First-principles data

TASK predicts that the O interstitial near the SiO2/4H-SiC(11-20) interface (z = 0.8 Å into a-SiO2 (z = 0 at interface 1), nearest bonded atoms 2 Si at q = 0 and 2 Si at q = -2) (remark: one site in one model; includes a wider rearrangement of the stack; the defect moves or rebonds away from this site; not converged with the cell's size; its depth differs with its charge; the same calculation in HSE06 missed its lab check) has an E(0/-2) − EV in terms of the 4H-SiC valence band edge of 1.54 eV.
r²SCAN on HSE06 geometries predicts that the point defect Zr_Hf in ferroelectric orthorhombic hafnium(IV) oxide (charge -1, spin 1/2, about C1 symmetry, nucleus: Hf with 7 O at 2.07 to 2.34 Å, 3.27 Å from the atom with the most spin) (remark: hardly checked against measurements for such a metal; the electron may be partly the host's own; the isotropic part lacks core polarization) has an A_iso(¹⁷⁷Hf) of -21.7 MHz and a ¹⁷⁷Hf anisotropic hyperfine parameter b (A∥ = a + 2b) of 2.23 MHz.
DFT (r2SCAN) predicts that the 13 O atoms (those within 4 Å of the defect) at an O vacancy (charge +2; the missing O was bonded to 1 In and 2 Ga; nearest metals Ga at 2.0 Å, Ga at 2.1 Å, In at 2.2 Å, Ga at 3.3 Å and Ga at 3.5 Å) in amorphous indium gallium oxide with an atomic In:Ga ratio of 1:2 (remark: not checked against measurements; a learned potential made the glass; without the cell's charged background, about 0.2 eV higher per unit of positive charge) has an average initial-state O 1s core-level binding energy shift relative to the same atoms in the defect-free structure of 0.47 eV.
RPBE//r²SCAN+rVV10 predicts that the ligand transfer F* + SnCl4 → Cl* + SnFCl3, which hands Cl to a top Li atom (originally bonded to 5 F) on (100)-oriented LiF surface (surface unit cell of 1.18 nm²) (remark: r2SCAN+rVV10 missed its lab check on barriers; no saddle was found) has an activation barrier relative to the adsorbed state of 0.34 eV and a max_(i<j) (Ej − Ei) along the reaction path, including desorption of 0.75 eV.
r²SCAN+rVV10 predicts that the reaction N-H* + WF6 → N-WF5* + HF (first ligand exchange) on β-Si3N4(10-10) terminated with 4.5 NH2 and 4.5 NH groups per nm² (1.32 nm² surface cell) (remark: other bonds change too) has a surface-normal dipole of the simulation cell at the TS minus that of the surface before reaction (positive outwards) of -1.02 e Å, a highest occupied level of the slab relative to the vacuum level after the reaction and removal of any gaseous product of -6.01 eV, a vacuum-referenced LUMO level of the slab after the step and desorption of any gaseous product of -3.92 eV and a shift in the cell's dipole toward the vacuum after the step and purge of any gaseous product, referenced to the pre-step surface of -0.99 e Å.
r²SCAN molecular dynamics gives one impact of a neutral 35 eV Ar atom on non-crystalline Al2O3 with F, in reconstructed form (vertical incidence, aimed 0.1 Å from the highest Al, line passing 0.84 Å from an F at z = +1.3 Å and 0.10 Å from an Al at z = 0 (z up from the top), slab 0 K, depth below the host's top atom, negative above) (remark: one trajectory, not a mean; a learned potential made the glass) a distance from the projectile to the nearest atom at 1 fs of 3.23 angstrom, a distance from the projectile to the nearest atom at 6 fs of 2.61 angstrom, a distance from the projectile to the nearest atom at 11 fs of 2.02 angstrom, a distance from the projectile to the nearest atom at 16.1 fs of 1.60 angstrom, a distance from the projectile to the nearest atom at 18.2 fs of 1.56 angstrom and a distance from the projectile to the nearest atom at 22.9 fs of 1.83 angstrom.
r²SCAN+rVV10 gives the SnS-type monolayer SnGeS2 with Ge and S in the upper half and Sn and S in the lower half (concerted switching of the whole cell at fixed lattice vectors, s the path length through all atomic coordinates) (remark: not checked against measurements) an energy difference ΔE from the initial state, evaluated at s = 1.49 Å of 309.8 meV per 4-atom cell, an energy difference ΔE from the initial state, evaluated at s = 1.72 Å of 90.4 meV per 4-atom cell and an energy difference ΔE from the initial state, evaluated at s = 1.95 Å of -0.1 meV per 4-atom cell.
ωB97M-V/SMD//B3LYP-D4 gives the aqueous cleavage of the Si-H bond of Si(OH)3-H by water (helped by H3PO4) (3 further explicit waters, etchant at 1 mol/L, associative path) (remark: this method missed its lab check) a free energy of activation ΔG_act (25 °C, max. rise from reactants or any prior minimum) of 105.2 kJ/mol, a per-bond log10 TST rate (rate in s⁻¹) for 1 M etchant at T = 25 °C of -5.6 and a log_10 of the second-order transition-state theory rate constant per bond in M⁻¹ s⁻¹ (25 °C, dilute limit) of -5.6.
r²SCAN ΔSCF on r²SCAN+rVV10 geometries gives a C atom (bonded to 2 H, N and C) of intact adsorbed EtNH2 on bare RuAl (110) substrate (surface coverage 1.00 nm⁻²) (remark: not checked against measurements) a core-level C 1s binding-energy shift (relative to C bonded to 2 H, N and C in gaseous EtNH2, after adding the adsorbate-free surface's work function) of -0.49 eV, an initial-state part of the C 1s shift (relative to C bonded to 2 H, N and C in gaseous EtNH2, after adding the adsorbate-free surface's work function) of 1.72 eV and a final-state (screening) part of the C 1s shift (relative to C bonded to 2 H, N and C in gaseous EtNH2, after adding the adsorbate-free surface's work function) of -2.21 eV.
ωB97X-D3(BJ) predicts that an intermediate of the gas-phase ligand exchange Hf(N(CH3)2)4 + Al(CH3)2Cl → Hf(N(CH3)2)3Cl + Al(N(CH3)2)(CH3)2 (singlet, with both the reactant and the product bonds) has an Al-N internuclear distance for the bond formed in going from reactants to products of 1.93 angstrom and a Mayer bond order (MBO) of the Al–N bond created during the reaction of 0.59.
r²SCAN+rVV10 on rescaled PBEsol geometries gives the B step (close-packed, with a triangular microfacet) on the (111) surface of cubic platinum (Pt) in Fm-3m, no. 225 (no reconstruction, monolayer-high, from the (331) vicinal surface with 5.6 Å wide terraces) (remark: such dipoles came out smaller than the few measured ones) a step-edge dipole p_step per unit cell along the step (positive if the work function drops) of 0.177 D.
DFT (r2SCAN) predicts that the point defect H_i in zircon (ZrSiO4) (lowest-energy structure on the migration pathway) (remark: not checked against measurements) has a trace of the relaxation volume tensor for q = -1, EF at the VBM of 2.9 Å3 and a relaxation volume in charge state -1 with the Fermi level at the conduction band minimum of -1.5 Å3.